formula; case; method; remark; result
clean GaN (11-20) facet; "reaction Mg(C5H5)2(g) → MgC5H5* + C5H5* (dissociative adsorption; MgC5H5 goes to the Ga atom and C5H5 to the N atom) at two top atoms that face each other across a trough (bare Ga and bare N), cell cross-section 1.14 nm² parallel to the surface"; ωB97M-V//r2SCAN+rVV10; "r2SCAN+rVV10 missed its lab check on barriers; a higher saddle may lie on the way; a lower path may exist; crowded by its periodic images; one fragment hasn't reached its own site; the saddle covers only a later part of the step"; "activation energy from the adsorbed state 3.10 eV; ETS relative to separated reactants 1.12 eV; ΔE‡_overall, largest rise from any state to a subsequent one 3.10 eV"
(11-20)-oriented 4H-SiC with an otherwise H-saturated surface; "reaction CH3Cl(g) → CH3* + Cl* (dissociative adsorption; CH3 goes to the C atom and Cl to the Si atom) at two bonded surface atoms (bare Si and bare C), calculated in a cell of 1.07 square nanometers"; rev-vdW-DF2//r2SCAN+rVV10; r2SCAN+rVV10 missed its lab check on barriers; "activation energy from the adsorbed state 0.68 eV; TS energy relative to isolated reactants 0.02 eV; reverse activation barrier Ea,r 3.42 eV"
aminated monoclinic HfO2(001), with 3.8 bridging NH2 and 3.8 bridging OH per nm²; reaction N-H* + AlMe3 → N-AlMe2* + CH4 (first ligand exchange), calculated in a cell of 1.06 square nanometers; r2SCAN+rVV10; this method missed its lab check on barriers; "activation energy from the adsorbed state 1.05 eV; TS energy relative to isolated reactants -0.59 eV; reverse barrier from the adsorbed products 1.84 eV"
α-cristobalite SiO2(101) with 4.9 F per nm²; "etch step (*O)SiF3 + Cl(g) → *O• + SiClF3(g) (Cl• breaking the last Si-O back bond, from the Si side; once the site has reacted with 2 HF), 1.63 nm² cell"; r2SCAN+rVV10; "this method missed its lab check on barriers; semilocal DFT tends to lower or remove radicals' barriers"; "activation energy from the adsorbed state 1.47 eV; reverse barrier from the adsorbed products 0.31 eV; overall activation barrier including product desorption (maximum energy increase from any state to a subsequent one) 1.60 eV"
NH2/NH-terminated β-Si3N4(0001) (6.0 and 6.0 nm⁻², respectively); "etch step (*N)2Si(OH)2 + H3PO4(g) → (*N)Si(OH)2(OPO(OH)2)···*NH (H3PO4 adding across the Si-N back bond; once the site has reacted with 1 H2O; the site also has a dative bond to *NH2), simulation cell with a 1.50 nm² cross-section parallel to the surface"; rev-vdW-DF2//r2SCAN+rVV10; "r2SCAN+rVV10 missed its lab check on barriers; a higher saddle may lie on the way"; "activation energy from the adsorbed state 0.86 eV; transition state energy with respect to the separated reactants -0.55 eV; reverse reaction barrier with an intermediate as the initial state 0.36 eV; max_(i<j) (Ej − Ei) along the reaction path 0.86 eV"
hydroxylated monoclinic ZrO2(001), with 7.5 bridging OH per nm²; "reaction O-Ti(NMe2)3* + H2O → O-Ti(NMe2)2(OH)* + HNMe2 (co-reactant's ligand exchange; following O-H* + Ti(NMe2)4 → O-Ti(NMe2)3* + HNMe2; the grafted Ti is bonded to two O and one OH of the surface), 1.07 nm² cell"; HSE06-D3(BJ)//r2SCAN+rVV10; "r2SCAN+rVV10 missed its lab check on barriers; a higher saddle may lie on the way; a lower path may exist; the barrier may be largely the molecule's release from another site"; "activation energy from the adsorbed state 1.85 eV; TS energy relative to isolated reactants 1.06 eV; reverse barrier from the adsorbed products 2.61 eV"
(100) facet of HfF4; ligand transfer F* + Si(CH3)3(NMe2) → NMe2* + SiF(CH3)3, which hands NMe2 to a top Hf atom (originally bonded to 6 F), simulation cell with a 1.52 nm² cross-section parallel to the surface; ωB97M-V//r2SCAN+rVV10; "r2SCAN+rVV10 missed its lab check on barriers; a lower path may exist"; "activation energy from the adsorbed state 1.51 eV; transition state energy with respect to the separated reactants -0.39 eV; reverse barrier from the adsorbed products 0.81 eV; overall activation barrier including product desorption (maximum energy increase from any state to a subsequent one) 1.57 eV"
H/Ge(100)-(2×1) with H-Ge-Ge-H dimers; etch step (*Ge)2(*GeH)Ge(OCH3) + HF(g) → (*Ge)2GeF(OCH3) + *GeH2 (HF breaking the Ge-Ge dimer bond), computational cell spanning 1.28 nm² in the surface plane; HSE06-D3(BJ)//r2SCAN+rVV10 with a ωB97M-V cluster correction; r2SCAN+rVV10 missed its lab check on barriers; "activation energy from the adsorbed state 1.67 eV; TS energy relative to isolated reactants 1.12 eV; backward barrier 1.73 eV"
clean a-Al2O3; ligand transfer O* + PCl3 → O-PCl2* + Cl*, which hands Cl to a top Al atom (originally bonded to 3 O), simulation cell with a 1.11 nm² cross-section parallel to the surface; r2SCAN+rVV10; "not checked against measurements; no saddle was found; one patch of a glass that a learned potential made; the barrier from the intact adsorbed state is unknown"; activation energy from the initial state 0.00 eV
clean InAs(001) with the β2(2×4) reconstruction; "reaction Zn(CH3)2(g) → ZnCH3* + CH3* (dissociative adsorption; ZnCH3 goes to the As atom and CH3 to the In atom) at a threefold atom at the trench's edge and the dimer atom that it bears (bare In and bare As), cell cross-section 2.96 nm² parallel to the surface"; r2SCAN+rVV10; this method missed its lab check on barriers; "activation energy from the adsorbed state 0.41 eV; ETS relative to separated reactants -0.44 eV; reverse activation barrier Ea(rev) 0.55 eV; ΔE‡_overall, largest rise from any state to a subsequent one 0.41 eV"
bare wurtzite ZnO(10-10); reaction BCl3 → BCl2* + Cl* (dissociative adsorption), 1.34 nm² cell; HSE06-D3(BJ)//r2SCAN+rVV10; r2SCAN+rVV10 missed its lab check on barriers; "activation energy from the adsorbed state 0.07 eV; TS energy relative to isolated reactants -2.67 eV; reverse activation barrier Ea,r 0.37 eV"
Si(100)-2×1 slab with one OH on every dimer atom on one side of the row and one H on every dimer atom on the other; "reaction O-H* + O-SiH3* → (O)2SiH2* + H2 (later ligand exchange; following O-H* + SiH3(NiPr2) → O-SiH3* + HNiPr2; the grafted Si is bonded to one O of the surface), calculated in a cell of 1.18 square nanometers"; rev-vdW-DF2//r2SCAN+rVV10; "r2SCAN+rVV10 missed its lab check on barriers; may be largely strain"; "activation energy 1.54 eV; reverse barrier from the adsorbed products 2.19 eV"
otherwise clean Si(001)-2×1 with a top layer of Ge; "reaction CH2CH(CH3)2* → H* + CH2C(CH3)2(g) (β-hydride elimination; the group's β H atom goes to a surface Ge atom that is two bonds from its site) at the two atoms of one dimer (Ge-CH2CH(CH3)2 and Ge-H), calculated in a cell of 2.36 square nanometers"; HSE06-D3(BJ)//r2SCAN+rVV10; "not checked against measurements; a state with two lone dangling bonds may have a lower, spin-polarized form"; "activation energy 1.54 eV; reverse barrier from the adsorbed products 0.62 eV; overall Ea (max. rise from any state to a later state, incl. desorption) 1.94 eV"
clean Si(001)-2x1; reaction Bi (adatom) + Si (top layer) → Bi (top layer) + Si (adatom) (an adatom's exchange into the top layer), cell cross-section 2.36 nm² parallel to the surface; HSE06-D3(BJ)//r2SCAN+rVV10; "not checked against measurements; its electronic state is in doubt"; "activation energy 1.14 eV; reverse activation barrier Ea(rev) 1.31 eV"
(110) facet of ZnF2; ligand transfer F* + HCOOH → HCOO* + HF, which hands HCOO to a top Zn atom (originally bonded to 5 F), simulation cell with a 1.65 nm² cross-section parallel to the surface; HSE06-D3(BJ)//r2SCAN+rVV10; r2SCAN+rVV10 missed its lab check on barriers; "activation energy from the adsorbed state 0.98 eV; transition state energy with respect to the separated reactants -0.34 eV; reverse barrier from the adsorbed products 0.40 eV"
H-terminated diamond(111) with a single H on every uppermost C atom; etch step (*C)3CH + H(g) → (*C)2CH2 + *C• (H• breaking the C-C back bond), computational cell spanning 0.88 nm² in the surface plane; rev-vdW-DF2//r2SCAN+rVV10; "r2SCAN+rVV10 missed its lab check on barriers; a lower path may exist; semilocal DFT tends to lower or remove radicals' barriers"; "activation energy from the adsorbed state 2.07 eV; TS energy relative to isolated reactants 1.93 eV; backward barrier 0.41 eV; effective activation energy Ea,eff (greatest rise from any state to any later state) 2.07 eV"